| crystal | space group | system | experiment | method | result |
|---|---|---|---|---|---|
| Zn2STe | P-4m2 | - | - | PBE | hole eff. mass (directional harmonic avg.) 0.229 m₀ |
| SnGe | F-43m | -1.5% biaxial strain in the (110) plane | - | GFN1-xTB (tight binding) | strain energy 3.546 meV atom⁻¹; average in-plane stress (tensile positive) -1.377 GPa |
| PdNiGeSi | Pmc2_1 | - | - | PBE | average volume per atom 14.6 Å^3/atom |
| ordered GaP0.625As0.375 | Pm | - | - | GFN1-xTB (tight binding) | average volume per atom 23.0 Å^3/atom |
| CoCu | P3m1 | - | - | WC | net spin moment 0.79 μB/atom |
| ordered Al0.5InGa0.5O3 | R3 | - | - | PBE | effective mass of electrons 0.21 m₀ |
| cubic perovskite FeBiO3 | - | - | FeBiO3 (perovskite): saturation moment per atom = 0.01 μB (in a saturating field, 5 K, weak ferromagnetism of canted antiferromagnet, epitaxial film, SQUID magnetometry) | HSE06 | net spin moment 1.00 μB/atom |
| GeCO4 | Cc | - | - | PBE | average distance from the Ge site to its 5 nearest neighbors 1.952 Å |